Computed values

## Zn₅Cd₃Te₈ (R3m, No. 160), at 4.5 gigapascals
r²SCAN results
volume change: -7.903 %

## CoZn₄V₄ (I4/mmm, No. 139)
vdW-DF-cx results
remark: doubtful: it includes the strain energy of another functional's geometry
ΔH_f: -0.02 eV/atom

## Si2H2Cl4 (P21/c)
TASK results
remark: doubtful
hole conductivity effective mass (directional harmonic mean): 6.424 m0

## CoRu₇ (Fm3̄m, No. 225)
GGA-PBEsol results
volume per atom: 13.0 Å^3/atom